DFT results

Formula; System; Theory; Remark; Isotropic ¹¹⁵In hyperfine coupling [MHz]; Principal ¹¹⁵In hyperfine value (smallest in size) [MHz]; Principal ¹¹⁵In hyperfine value (middle in size) [MHz]; Principal ¹¹⁵In hyperfine value (largest in size) [MHz]
amorphous InGaZnO4; "In atom (neighbours O at 2.11, 2.12, 2.19, 2.19 and 2.30 Å; nearest metal Zn at 3.09 Å; 4.18 Å from the defect) at an O vacancy with one H 2.7 Å away (charge 0; as H on metal; the missing O was bonded to 1 In, 1 Ga and 1 Zn; the metals nearest to the vacant site are In at 2.0 Å, Zn at 2.1 Å, Zn at 2.3 Å, Zn at 3.1 Å and In at 3.2 Å)"; LAK on r2SCAN geometries; "not checked against measurements; a learned potential made the glass; the structure isn't a minimum in HSE06; it may ionize in a larger cell; the isotropic part lacks core polarization; this form is never the stable one in HSE06"; 107; 105; 106; 108
amorphous InZnO_x (In/Zn = 1/5); "In atom (neighbours O at 2.13, 2.15, 2.17, 2.23, 2.32 and 2.36 Å; nearest metal Zn at 3.15 Å; 5.19 Å from the defect) at an O vacancy with one H 2.7 Å away (charge 0; as H on metal; the missing O was bonded to 1 In and 2 Zn; the metals nearest to the vacant site are In at 1.7 Å, Zn at 2.2 Å, Zn at 2.5 Å, Zn at 2.6 Å and Zn at 3.1 Å)"; r²SCAN; "not checked against measurements; a learned potential made the glass; this method's Ga and In couplings were 30 to 70% too small in two measured radicals; the isotropic part lacks core polarization; this form is never the stable one in HSE06"; -19.7; -18.1; -20.3; -20.6
In-Ga-Zn oxide (amorphous, 1:4:1 metal atomic ratio); "In atom (neighbours O at 2.08, 2.12, 2.29 and 2.33 Å; nearest metal Ga at 3.09 Å; 3.02 Å from the defect) with the most spin in its sphere at an O vacancy holding one H (charge 0; as H on metal; the missing O was bonded to 1 In and 2 Ga; nearest metals Ga at 1.7 Å, Ga at 2.1 Å, In at 3.0 Å, Ga at 3.2 Å and Ga at 3.3 Å)"; LAK on r2SCAN geometries; "not checked against measurements; a learned potential made the glass; it may ionize in a larger cell; the isotropic part lacks core polarization; this form is never the stable one in HSE06"; 7672; 7582; 7589; 7846
amorphous In-Ga-Zn oxide (In:Ga:Zn = 3:1:1); "In atom (neighbours O at 2.14, 2.17, 2.24, 2.26 and 2.28 Å; H at 1.83 Å; nearest metal Ga at 3.01 Å; 1.83 Å from the defect) at an O vacancy holding one H (charge 0; as H on metal; the missing O was bonded to 3 In; nearest metals In at 2.0 Å, In at 2.1 Å, In at 2.1 Å, Ga at 3.5 Å and In at 3.8 Å)"; r²SCAN; "not checked against measurements; a learned potential made the glass; it may ionize in a larger cell; this method's Ga and In couplings were 30 to 70% too small in two measured radicals; the isotropic part lacks core polarization; this form is never the stable one in HSE06"; 144; 133; 135; 163
amorphous In-Ga-Zn oxide (In:Ga:Zn = 2:3:1); "In atom (neighbours O at 2.07, 2.12, 2.15, 2.16 and 2.44 Å; H at 2.07 Å; nearest metal Zn at 3.00 Å; 2.07 Å from the defect) at an O vacancy with one H 2.3 Å away (charge 0; as H on metal; the missing O was bonded to 2 In and 1 Ga; the metals nearest to the vacant site are Ga at 1.7 Å, In at 1.8 Å, In at 2.5 Å, Ga at 2.9 Å and Zn at 3.1 Å)"; HSE06 on r2SCAN geometries; "not checked against measurements; a learned potential made the glass; this method's Ga and In couplings were 30 to 70% too small in two measured radicals; the isotropic part lacks core polarization; this form is never the stable one in HSE06"; 332; 305; 307; 384
In-Ga-Zn oxide (amorphous, 2:1:1 metal atomic ratio); "In atom (neighbours O at 2.05, 2.12, 2.12 and 2.14 Å; nearest metal Ga at 2.97 Å; 1.92 Å from the defect) at an O vacancy with one H 3.2 Å away (charge 0; as H on metal; the missing O was bonded to 2 Ga and 1 Zn; the metals nearest to the vacant site are Ga at 1.8 Å, In at 1.9 Å, Zn at 1.9 Å, Ga at 3.2 Å and Ga at 3.3 Å)"; LAK on r2SCAN geometries; "not checked against measurements; a learned potential made the glass; the isotropic part lacks core polarization; this form is never the stable one in HSE06"; 674; 626; 632; 765
In-Ga-Zn oxide (amorphous, 2:1:3 metal atomic ratio); "In atom (neighbours O at 2.06, 2.07, 2.12, 2.28 and 2.51 Å; nearest metal Ga at 2.90 Å; 4.53 Å from the defect) at an O vacancy with one H 2.9 Å away (charge 0; as H on metal; the missing O was bonded to 3 In; the metals nearest to the vacant site are In at 2.1 Å, In at 2.5 Å, In at 2.6 Å, Ga at 2.7 Å and Ga at 3.1 Å)"; LAK on r2SCAN geometries; "not checked against measurements; a learned potential made the glass; the structure isn't a minimum in HSE06; it may ionize in a larger cell; the isotropic part lacks core polarization; this form is never the stable one in HSE06"; 69.2; 68.4; 68.6; 70.5
In-Ga-Zn oxide (amorphous, 1:1:2 metal atomic ratio); "In atom (neighbours O at 2.09, 2.11, 2.16, 2.20 and 2.21 Å; nearest metal In at 3.03 Å; 6.34 Å from the defect) at an O vacancy with one H 3.1 Å away (charge 0; as H on metal; the missing O was bonded to 2 Ga and 1 Zn; the metals nearest to the vacant site are In at 1.9 Å, Zn at 2.2 Å, Ga at 2.7 Å, In at 3.0 Å and Ga at 3.1 Å)"; LAK on r2SCAN geometries; "not checked against measurements; a learned potential made the glass; it may ionize in a larger cell; the isotropic part lacks core polarization; this form is never the stable one in HSE06"; 48.6; 48.1; 48.1; 49.5
amorphous InGaO_x (In/Ga = 1/1); "In atom (neighbours O at 2.05, 2.06 and 2.08 Å; nearest metal In at 3.19 Å; 1.56 Å from the defect) with the most spin in its sphere at an O vacancy with one H 3.4 Å away (charge 0; as H on metal; the missing O was bonded to 3 In and 1 Ga; the metals nearest to the vacant site are In at 1.6 Å, Ga at 2.2 Å, In at 2.3 Å, In at 3.3 Å and Ga at 3.6 Å)"; HSE06 on r2SCAN geometries; "not checked against measurements; a learned potential made the glass; this method's Ga and In couplings were 30 to 70% too small in two measured radicals; the isotropic part lacks core polarization; this form is never the stable one in HSE06"; 3401; 3296; 3297; 3611
In-Ga-Zn oxide (amorphous, 2:1:2 metal atomic ratio); "In atom (neighbours O at 2.02, 2.08, 2.08 and 2.09 Å; nearest metal Ga at 3.17 Å; 6.15 Å from the defect) at an O vacancy holding one H (charge 0; as H on metal; the missing O was bonded to 2 In and 1 Ga; nearest metals Ga at 1.6 Å, In at 1.7 Å, Ga at 3.3 Å, In at 3.4 Å and Zn at 3.5 Å)"; HSE06 on r2SCAN geometries; "not checked against measurements; a learned potential made the glass; it may ionize in a larger cell; this method's Ga and In couplings were 30 to 70% too small in two measured radicals; the isotropic part lacks core polarization; this form is never the stable one in HSE06"; 28.2; 27.4; 27.4; 29.7
amorphous In2O3; "In atom (neighbours O at 2.06, 2.14, 2.26, 2.27, 2.32 and 2.40 Å; nearest metal In at 3.19 Å; 5.8 Å from the defect) at an O vacancy holding one H (charge 0; as H on metal; the missing O was bonded to 4 In; nearest metals In at 2.4 Å, In at 2.5 Å, In at 2.5 Å, In at 2.5 Å and In at 2.6 Å)"; LAK on r2SCAN geometries; "not checked against measurements; a learned potential made the glass; it may ionize in a larger cell; the isotropic part lacks core polarization; this form is never the stable one in HSE06"; 80.0; 78.0; 78.0; 85.0
amorphous InGaO_x (In/Ga = 3/1); "In atom (neighbours O at 2.03, 2.09, 2.13 and 2.24 Å; nearest metal In at 2.90 Å; 2.02 Å from the defect) at an O vacancy with one H 3.4 Å away (charge 0; as H on metal; the missing O was bonded to 2 In and 1 Ga; the metals nearest to the vacant site are In at 2.0 Å, In at 2.1 Å, In at 3.4 Å, In at 3.5 Å and In at 3.7 Å)"; r²SCAN; "not checked against measurements; a learned potential made the glass; this method's Ga and In couplings were 30 to 70% too small in two measured radicals; the isotropic part lacks core polarization; this form is never the stable one in HSE06"; 1443; 1376; 1384; 1569